## the reaction CH3CH2I* → CH3CHI* + H* on Ru(0001) precovered with 1.3 dmpd per nm², 1.59 nm² cell, dmpd: 2,4-dimethylpentadienyl
harmonic transition-state theory on rev-vdW-DF2 results
remark: this method missed its lab check on clean surfaces' barriers; only an estimate, as no saddle converged; further bonds break past the saddle
log10 k<sub>f</sub>(200 °C) in s⁻¹: 4.2
log10 k<sub>f</sub>(300 °C) in s⁻¹: 5.7
log10 k<sub>f</sub>(400 °C) in s⁻¹: 6.8
log10 of the reverse rate constant in s⁻¹ at 300 °C, per site at unit coverages: 5.3

## dissociation of Ir(CH<sub>2</sub>CHCH<sub>2</sub>)<sub>3</sub>* into Ir(CH<sub>2</sub>CHCH<sub>2</sub>)<sub>2</sub>* and CH<sub>2</sub>CHCH<sub>2</sub>* on the Ir(111) surface precovered with CH<sub>2</sub>CHCH<sub>2</sub> at 3.1 nm⁻², 1.61 nm² cell
harmonic transition-state theory on rev-vdW-DF2 results
remark: this method missed its lab check on clean surfaces' barriers; may be too fast, as any rise to the separated fragments isn't counted
log10 k<sub>f</sub>(200 °C) in s⁻¹: 8.4
log10 k<sub>f</sub>(300 °C) in s⁻¹: 9.3
log10 k<sub>f</sub>(400 °C) in s⁻¹: 9.9

## surface reaction (CH<sub>3</sub>)<sub>3</sub>CNH<sub>2</sub>_ads → CH<sub>3</sub>C(CH<sub>2</sub>)(CH<sub>3</sub>)NH<sub>2</sub>_ads + H_ads on Mo(110) with 1.8 × 10¹⁴ cm⁻² of preadsorbed CH<sub>2</sub>CHCHCH<sub>2</sub>, 1.12 nm² cell
harmonic transition-state theory on optB88-vdW//rev-vdW-DF2 results
remark: the same calculation in rev-vdW-DF2 missed its lab check on clean surfaces' barriers; the layer has a lower arrangement that the search missed; may be too fast, as any rise to the separated fragments isn't counted
log10 k<sub>f</sub>(200 °C) in s⁻¹: 6.3
log10 k<sub>f</sub>(300 °C) in s⁻¹: 7.3
log10 k<sub>f</sub>(400 °C) in s⁻¹: 8.0

## the reaction cyclo[CH(O)CHCH2CH2CHCH]* → cyclo[CH(O)CHCHCH2CHCH]* + H* on Rh(100)
harmonic transition-state theory on RPBE//rev-vdW-DF2 results
log10 k<sub>f</sub>(200 °C) in s⁻¹: 10.3
log10 k<sub>f</sub>(300 °C) in s⁻¹: 10.7
log10 k<sub>f</sub>(400 °C) in s⁻¹: 11.0
log10 of the reverse rate constant in s⁻¹ at 300 °C, per site at unit coverages: 6.5